Calculated properties

Q: What does r2SCAN give for an O atom (bonded to 3 Ga; 2.48 Å from the defect) at interstitial H (charge -1; as a hydroxyl; nearest metals Ga at 2.4 Å, In at 2.5 Å, In at 2.8 Å, In at 3.2 Å and Zn at 3.3 Å) in a-InGaZnO4 model prepared by cooling at 3 K/ps (remark: not checked against measurements; a learned potential made the glass; it may ionize in a larger cell; metals trap two of the electrons, and in HSE06 such forms are almost never as stable as charge +1; includes a lasting rearrangement of the glass; without the cell's charged background, about 0.2 eV higher per unit of positive charge; with the core hole its sign may differ)?
A: The O 1s XPS binding energy shift (initial-state approximation) referenced to the mean of all O sites in the defect-free film is -0.26 eV and the initial-state O 1s core-level binding energy shift relative to the same atom in the defect-free structure is -0.08 eV.